1. N dopant on the O sublattice at the (21-30)-plane 180° domain wall in wurtzite ZnO, an IDB* with a kink every 2½ cells, whose step moves those kinks, charge -1, one defect per 89 Å² of wall: r²SCAN on r²SCAN+rVV10 geometries (remark: not checked against measurements; uncorrected for its images' field, which can attract the wall) binding energy to the wall (positive if they attract) 0.033 eV, size of its energy difference between the two domains 0.000 eV
2. a vacancy of N at the 180° domain wall on (11-20) in wurtzite GaN, the armchair inversion boundary, charge +1, one defect per 114 Å² of wall: HSE06 on r²SCAN+rVV10 geometries (remark: not checked against measurements; uncorrected for its images' field, which can attract the wall) binding energy to the wall (positive if they attract) 0.280 eV, size of its energy difference between the two domains 0.000 eV